Calculated properties

* BaAgAs [P-6m2]: HSE06 computed Eg (direct) 0.71 eV, computed Eg^SOC 0.45 eV, computed minimum vertical band gap in the presence of SOC 0.65 eV
* Rh2AuIn2 intermetallic [P4/mbm, No. 127]: r2SCAN g(EF) 0.39 per eV per atom
* Sc4AsPTe2 [P2/m]: r2SCAN elastic stiffness constant C44 63.5 GPa, elastic stiffness constant C55 62.7 GPa, elastic stiffness constant C66 55.1 GPa, elastic stiffness constant C15 -15.7 GPa, elastic stiffness constant C25 16.1 GPa, elastic stiffness constant C35 0.0 GPa
* Rh2PdSn intermetallic [P4/mmm, No. 123]: r2SCAN worst-axis ρ0λ 9.48 ×10⁻¹⁶ Ω m²
* strontium lanthanum gold silicide SrLaAuSi3 [Fmmm, No. 69]: r2SCAN Bader partial charge averaged over Sr sites 1.37 e, Bader partial charge averaged over La sites 1.55 e, Bader partial charge averaged over Au sites -1.47 e, Bader partial charge averaged over Si sites -0.48 e
* Sr3In intermetallic [P4/mmm, No. 123]: r2SCAN plasma frequency ωp 3.32 eV, Fermi velocity vF (rms) 5.29 ×10⁵ m/s, resistivity–mean free path product (ρλ) 24.9 ×10⁻¹⁶ Ω m², min. plasma freq. 3.28 eV, maximum plasma frequency 3.41 eV, ρλ along the most favorable axis 22.3 ×10⁻¹⁶ Ω m²
* vanadium chromium aluminum carbide VCrAlC [P-3m1, No. 164]: r2SCAN V/N 12 A^3/atom
* aluminum tin sulfide Al4SnS7 [Pc, No. 7]: r2SCAN n-type DOS effective mass 1.5 m_0, effective density of states in the conduction band at 300 K 4.8e+19 per cm³, energy difference between the first and second conduction bands 0.14 eV, hole mass 2.5 m_0, mdh* 3.1 m_0, valence band effective density of states Nv at 300 K 1.4e+20 per cm³
* sodium europium tantalum phosphide Na5EuTaP4 [Cc, No. 9]: r²SCAN shifted to the HSE06 gap computed absorption threshold measured from the band-gap energy 0.16 eV, threshold energy for direct absorption of 10 per micrometer 3.25 eV, 589 nm absorption coefficient due to k-conserving transitions 3.9 per μm, maximum theoretical PV efficiency for a 0.5-micrometer-thick absorber (direct absorption only) 27.0 %
* Mg2In [Pmmn]: r2SCAN reflectivity at 450 nm 83 %, reflectivity at 550 nm 83 %, reflectivity at 633 nm 81 %, reflectivity at 650 nm 80 %
* Hf3PdZn2 [P4mm]: r2SCAN worst-axis ρ0λ 59.0 ×10⁻¹⁶ Ω m²
* La3Ni2Rh6Pt intermetallic [R-3m, No. 166]: r2SCAN mean La Bader volume 19.6 Å³, mean Ni Bader volume 12.4 Å³, mean Rh Bader volume 17.7 Å³, mean Pt Bader volume 20.7 Å³
* NaLi2Ni(CO3)(PO4) [P21]: r²SCAN+U Bader partial charge averaged over Na sites 0.89 e, Bader partial charge averaged over Li sites 0.91 e, Bader partial charge averaged over Ni sites 1.38 e, Bader partial charge averaged over C sites 2.35 e, Bader partial charge averaged over P sites 3.87 e, Bader partial charge averaged over O sites -1.47 e
* YPdZn intermetallic [Pnma, No. 62]: r2SCAN E_f -0.8 eV atom⁻¹
* neptunium antimonide NpSb2 [Cmce, No. 64]: r²SCAN+rVV10 g(EF) 0.28 per eV per atom
* TaVCo2 intermetallic [P4/mmm, No. 123]: r2SCAN (remark: metallic, and in good metals electrons carry most of the heat) bulk/shear modulus ratio 2.20, longitudinal acoustic velocity 5.54 km/s, shear wave velocity 2.95 km/s, average acoustic velocity 3.30 km/s, TD 414 K, minimum lattice thermal conductivity 1.1 W/m-K